Simulation summary

Compound & Symmetry & Theory & Result \\
\hline
monoclinic LaYMn$_2$Si$_2$C & Cm & DFT-r2SCAN & net moment 0.00 μB per atom \\
monoclinic Ba$_5$CaAu$_4$ & C2/m & DFT-r2SCAN & resistivity times mean free path along worst axis 45.6 ×10⁻¹⁶ Ω m² \\